{"compound": "C26H12Cl4GaSe14", "space_group": "#11", "method": "r²SCAN+D3(BJ)", "average distance from the Se site to its first coordination shell [Å]": 1.878}
{"compound": "Y6IrSe12", "space_group": "R-3", "method": "r2SCAN meta-GGA", "remark": "doubtful: the result may have an error that comes from the set-up or the analysis", "average distance from the Se site to its first coordination shell [Å]": 2.816}
{"compound": "Nb2PdSe4", "space_group": "#12", "method": "DFT (PBEsol)", "average distance from the Se site to its first coordination shell [Å]": 2.624}
{"compound": "YNbSe4", "space_group": "C2/c", "method": "r2SCAN meta-GGA", "average distance from the Se site to its first coordination shell [Å]": 2.538}
{"compound": "Ti3Se5", "space_group": "#15", "method": "r2SCAN meta-GGA", "average distance from the Se site to its first coordination shell [Å]": 2.572}
{"compound": "ZrTeSe2", "space_group": "#6", "method": "r²SCAN+D3(BJ)", "average distance from the Se site to its first coordination shell [Å]": 2.742}
{"compound": "SrCaSe4", "space_group": "#12", "method": "r2SCAN meta-GGA", "average distance from the Se site to its first coordination shell [Å]": 2.649}
{"compound": "Mg2CdGeSe4", "space_group": "Cm", "method": "rev-vdW-DF2", "remark": "doubtful: the result may have an error that comes from the set-up or the analysis", "average distance from the Se site to its first coordination shell [Å]": 2.769}
{"compound": "MgAs4Se8", "space_group": "#12", "method": "r²SCAN+D3(BJ)", "average distance from the Se site to its first coordination shell [Å]": 2.575}
{"compound": "Ni6AlSe2", "space_group": "I4mm", "method": "r2SCAN meta-GGA", "remark": "doubtful: two programs disagree under PBEsol", "average distance from the Se site to its first coordination shell [Å]": 2.406}